First-principles data

Co in P63/mmc, cleavage along a (0001) plane doped with P at Co sites, P coverage 4.78 atoms nm⁻² or 1 per 4 primitive 1×1 cells, no net cell charge, cleavage through a 1.98 Å interlayer gap
functional: r2SCAN on rescaled PBEsol geometries
remark: not checked against measurements
change in the rigid work of separation per P atom (from the pure crystal's): -1.27 eV
peak traction (in rigid separation, estimated at PBEsol's peak opening): 27.5 GPa
relative change in the peak traction (from the pure crystal's, estimated at PBEsol's peak opening): -20.9 %

Cu in Fm-3m, cleavage through a sheet of P on Cu sites in the (111) plane, 4.52 P per nm² or 1 per 4 primitive cells of the plane, neutral cell, cut between atomic planes 2.06 Å apart
functional: PBEsol on rescaled r2SCAN geometries
remark: not checked against measurements
change in the rigid work of separation per P atom (from the pure crystal's): -0.83 eV
peak traction (in rigid separation, estimated at r2SCAN's peak opening): 20.2 GPa
relative change in the peak traction (from the pure crystal's, estimated at r2SCAN's peak opening): -14.9 %